First-principles data

PBEsol+DMFT gives tetragonal CrSnO4 (I-4m2, #119) a largest lasting moment of a d shell in the paramagnet of 1.976 μB, a largest instantaneous moment of a d shell of 2.369 μB and a mass enhancement of the quasiparticles of 3.739.
HSE predicts that the orthorhombic YPd6Zn5 (010) surface (Cmmm, #65) (thickness t = 12.3 Å) has a computed band gap of 0.00 eV.